| formula | system | theory | remark | result |
|---|---|---|---|---|
| Cl at the Σ11 (113)[1-10] symmetric tilt grain boundary of fcc Ir | most stable site, one solute atom per 0.86 nm² | r2SCAN | - | shortest Cl-Ir distance from the solute 2.27 angstrom; Q_Bader(Cl solute) -0.33 e; Voronoi polyhedral volume of the Cl solute atom 15.7 Å3 |
| Cl substituting for Al at the metastable form of the coincidence interface of IrAl(110) with O-terminated α-quartz SiO2(0001) | most stable site, one solute atom per 1.27 nm², matched at 10:6 surface cells, rotated by 0°, SiO2 strained by 1.4% and -0.6% | r2SCAN | an idealized interface, with no sites tried inside the SiO2; the partner has distorted; the clean interface may be only metastable; the host has moments that may be an artifact | shortest Cl-Ir distance from the solute 2.38 angstrom; shortest Cl-O distance from the solute 2.99 angstrom; shortest Cl-Al distance from the solute 3.09 angstrom; shortest Cl-Si distance from the solute 3.18 angstrom; Q_Bader(Cl solute) -0.44 e; Voronoi polyhedral volume of the Cl solute atom 21.0 Å3 |